Compound & Symmetry & Theory & r2SCAN electronic dielectric constant \\
\hline
LuSeF & P6_3/mmc & DFT-r2SCAN & 5.08 \\